Simulation summary

With optPBE-vdW, we obtain for Sn3SeTe2 in P-3m1 (remark: doubtful: so small a gap may close between the k-points) a calculated Eg of 0.03 eV. With SOGGA, we obtain for Ni7Si in Fm-3m (ε_[111] = +2.4%, uniaxial) a volume per atom of 10.4 Å³/atom. With PET-OMat-S (machine-learned potential), we obtain for Ir4Au5 in I4/mmm a volume per atom of 16.6 Å³/atom. Calculations on RuFeCoGa in P-42m with HSE03 yield a magnetization M of 1.27 Bohr magnetons per atom. With PBEsol+DMFT, we obtain for TiMnO4 in P21/c (ε_biax = +2% in the (001) plane) a long-time d-shell moment in the paramagnet (maximum over sites) of 2.945 μ_B and a largest unscreened (instantaneous) d-shell local moment of 3.150 μ_B. With DFT (PBEsol), we obtain for AlPS2Se2 in P1 a static k value of 8.9. Calculations on TaTiVHfS8 in P2/m with SOGGA11 yield a near-Fermi-level density of states (DOS, window half-width ≈ 0.4 eV) of 0.398 states/eV per atom, a spin polarisation of the electronic states near the Fermi level of 35.38 % and a maximum local spin moment of 1.311 μ_B. Calculations on Ru5Ni2Sn4 in P3m1 with r2SCAN meta-GGA yield a mass density of 10.24 g cm⁻³, an average nearest-neighbor distance of 2.608 angstrom, a length of lattice vector a of 4.361 angstrom, a lattice constant c of 10.80 angstrom and an average distance from the Sn site to its first coordination shell of 2.785 angstrom. Calculations on Nb4GaC2 in R-3m (ε_[11-20] = +2%, uniaxial) with HSE06 hybrid DFT yield a calculated Eg of 0.00 eV. Calculations on Rb2MnFeC6N6 in Fm-3m (ε_[111] = -1%, uniaxial) with DFT (PBEsol) yield a magnetization M of 0.06 Bohr magnetons per atom. Calculations on Rb2ZnSnTe4 in I-42m (ε_[001] = -1.5%, uniaxial) with HSE06 hybrid DFT yield an effective mass of electrons of 0.34 mₑ. With HSE06 hybrid DFT, we obtain for YAuOS in Cmme (ε_biax = +1% in the (001) plane) a calculated Eg of 1.23 eV. Calculations on CdHgSSe in Ima2 (ε_biax = +2% in the (001) plane) with PET-OMAD-S (machine-learned potential) yield an E(ε) − E(0) of 2.430 meV/atom and a mean in-plane stress (negative in compression) of 0.730 GPa. Calculations on cubic potassium hexachlorotellurate(IV) (same cell size and shape as Rb2TeCl6) with GW (G0W0 from PBEsol) yield a calculated direct gap Eg,dir of 4.394 eV. With HSE06+D3, we obtain for C12H24N2Se2 in P-1 a mass density of 1.579 g cm⁻³, an average nearest-neighbor distance of 1.133 angstrom, a length of lattice vector a of 4.700 angstrom, a b lattice parameter of 6.171 angstrom, a lattice constant c of 13.85 angstrom and an average distance from the Se site to its first coordination shell of 1.822 angstrom. With r2SCAN meta-GGA, we obtain for Mn2PtIn3 in P4/mmm (same cell size and shape as Mn2NiIn3) an average nearest-neighbor distance of 2.838 angstrom and a mean distance between the platinum site and the 12 closest atoms of 2.903 angstrom. With GW (G0W0 from HSE06), we obtain for I2Br in C2 (-0.5% uniaxial strain along [100]) (remark: doubtful: the step to a band edge, which was taken from another method's bands, may not hold here) a calculated direct gap Eg,dir of 3.196 eV. Calculations on NaH2I in P21/m with DFT-LDA (remark: doubtful) yield an effective mass of electrons of 0.59 mₑ. With DFT (PBEsol), we obtain for Au2AgIn in I4/mmm a lowest optical phonon frequency at Γ (imaginary shown as negative) of 64.51 cm⁻¹. With DFT (PBEsol), we obtain for Zr3TiAs4 in P3m1 a formation energy of -1.16 eV/atom. Calculations on SrLi4Ge3 in P4/mmm with r2SCAN meta-GGA yield a B0 of 31 GPa. With PET-OMAD-S (machine-learned potential), we obtain for Ti6AlSn in Pmm2 a lowest optical phonon frequency at Γ (imaginary shown as negative) of 98.27 cm⁻¹. With DFT (PBEsol), we obtain for CaZrN2 in P4/mmm (P2/m order with 67% unlike pairs) a volume per atom of 12.7 Å³/atom. With DFT (PBEsol), we obtain for Hf4MoGa in P4/mcc a lowest optical phonon frequency at Γ (imaginary shown as negative) of 36.29 cm⁻¹.